Calculated properties

| formula | space group | case | method | remark | result |
|---|---|---|---|---|---|
| TaVN2 | P-6 | +0.75% uniaxial strain along [1-100] | r²SCAN | - | E_strain 0.680 meV atom⁻¹; σ (uniaxial, tension positive) 3.053 GPa |
| ordered ZnS₀.₈Se₀.₂ | R3m | +2% [0001] uniaxial strain, lateral dimensions fixed | PET-OMat-S (machine-learned potential) | - | E_strain 3.207 meV atom⁻¹; σ (uniaxial, tension positive) 2.441 GPa |
| LiCuBr₂ | P-4m2 | -0.75% equibiaxial strain in (001) | PBE+D3 | doubtful: it relaxed to a cell whose proportions differ from the given one's by over 8% | E_strain 0.082 meV atom⁻¹; average in-plane stress (tensile positive) -0.080 GPa |
| In₂GaAlO₆ | R3 | +1% equibiaxial strain in (11-20) | SevenNet-l3i5 (machine-learned potential) | - | E_strain 2.011 meV atom⁻¹; average in-plane stress (tensile positive) 2.833 GPa |
| MgCdSn₂Se₄ | Cmmm | under uniaxial strain of -0.8% in the [001] direction | SevenNet-l3i5 (machine-learned potential) | - | E_strain 0.266 meV atom⁻¹; σ (uniaxial, tension positive) -0.425 GPa |
| In₄Ga₂P₃As₃ | Cm | under biaxial strain of +3% in the (001) plane, other dimensions fixed | PET-OMat-S+D3(BJ) (machine-learned potential) | - | E_strain 19.95 meV atom⁻¹; average in-plane stress (tensile positive) 3.948 GPa |
| Ni2CuAl3 | Pm | +0.75% biaxial strain in the (100) plane | EAM (force field) | doubtful: it relaxed to a cell whose proportions differ from the given one's by over 8% | E_strain 0.602 meV atom⁻¹; average in-plane stress (tensile positive) 0.928 GPa |
| HfBiCl | - | two-dimensional crystal, +2% equibiaxial in-plane strain | PET-OMat-S (machine-learned potential) | - | E_strain 6.898 meV atom⁻¹; mean in-plane stress (σ_xx + σ_yy)/2 (negative in compression) 1.550 N/m |